Calculated properties

According to HSE06-D3(BJ)//r²SCAN+rVV10 with a CCSD(T) cluster correction, the reaction O-VCl3* + H2O + H2O → O-VCl2(OH)* + HCl + H2O (co-reactant's ligand exchange; following O-H* + VCl4 → O-VCl3* + HCl; the grafted V is bonded to one O and one OH of the surface) on silanol-terminated SiO2(101) in the α-cristobalite structure, α_OH = 4.9 OH/nm² (single silanols only) (1.63 nm² slab cell) (remark: r2SCAN+rVV10 missed its lab check on barriers) has an E_a from the adsorbed state of 1.04 eV, a ΔE‡ measured from the infinitely separated reactants of -0.48 eV, an activation energy of the reverse reaction starting from the adsorbed products of 0.09 eV and an effective energy barrier including the desorption step (largest climb from any state to any later state) of 1.51 eV.